V5Mo4 (I4/mmm), neutral Mo-on-V antisite (next to 4 Mo and 4 V), 27-atom cell, Mo-rich by OFR2 (remark: doubtful: it includes the strain energy of another functional's geometry) => formation energy -0.4 eV